Computed values

CoNi5Cu2 (Pm) by PBEsol => mean density of states in a window of roughly ±0.4 eV centred on E_F 1.175 states/eV per atom, degree of spin polarisation around E_F -62.41 %, largest single-site spin moment (m_max) 1.742 Bohr magnetons, enthalpy of mixing ΔH_mix from the R-3m end members Ni3Cu and Co3Cu 3.330 meV per atom
Ta3SiC4 (P-43m) by PBE => mean density of states in a window of roughly ±0.4 eV centred on E_F 0.531 states/eV per atom
TaNbCN (P3m1), neutral C(N) center, cell size N_atoms = 36 by PBEsol => mean density of states in a window of roughly ±0.4 eV centred on E_F 0.433 states/eV per atom
Pt4NiSi5 (P3m1) by optB88-vdW => mean density of states in a window of roughly ±0.4 eV centred on E_F 0.384 states/eV per atom
Sn2CGe (P3m1), Bi(Ge) center, 1 of 9 replaced by PW91 => mean density of states in a window of roughly ±0.4 eV centred on E_F 0.275 states/eV per atom
TiTaNb2N4 (P3m1), C(N) center (next to 3 Ta and 3 Ti), 6.25% C doping, +1.5% biaxial strain in the (0001) plane by PBEsol => mean density of states in a window of roughly ±0.4 eV centred on E_F 0.320 states/eV per atom
Ge3C (P-3m1) by r²SCAN+D3(BJ) => mean density of states in a window of roughly ±0.4 eV centred on E_F 0.115 states/eV per atom
Hf2Zr2C3N (C2/m), at a (10-10) biaxial strain of +0.8%, indices referred to the ordered structure's axes by PBE => mean density of states in a window of roughly ±0.4 eV centred on E_F 0.170 states/eV per atom
RuCu2Al6 (P-3m1), Ni(Cu) center, 1 of 8 replaced by PBE => mean density of states in a window of roughly ±0.4 eV centred on E_F 0.390 states/eV per atom
VTaC2 (R-3m), Hf(Ta) center, doped with 25% hafnium by PBE => mean density of states in a window of roughly ±0.4 eV centred on E_F 0.433 states/eV per atom
LaCuSi (P63/mmc), Zn(Si) center, 1 of 8 replaced by PBE => mean density of states in a window of roughly ±0.4 eV centred on E_F 0.696 states/eV per atom
Si2CGe (R3m) by PBE => mean density of states in a window of roughly ±0.4 eV centred on E_F 0.215 states/eV per atom
Zr3MoN4 (P-6m2), Ti substituting for Zr (site 2 of 2), 1 in 12 by PBE => mean density of states in a window of roughly ±0.4 eV centred on E_F 0.542 states/eV per atom
ordered In0.5Ga0.5Sn2P (P-6m2) by LDA => mean density of states in a window of roughly ±0.4 eV centred on E_F 0.432 states/eV per atom
La2CCl (R-3m), neutral V(Cl) center, cell size N_atoms = 28 by optB88-vdW => mean density of states in a window of roughly ±0.4 eV centred on E_F 0.437 states/eV per atom
LaNi2P2 (I4/mmm), S substituting for P, 10% S by PBEsol (remark: doubtful: it relaxed to a cell whose proportions differ from the given one's by over 8%) => mean density of states in a window of roughly ±0.4 eV centred on E_F 0.506 states/eV per atom